Simulation summary

1. Bi2Ge2O7(311) surface [#227]: r²SCAN (remark: perhaps lowered by a distortion) surface energy 0.85 J/m²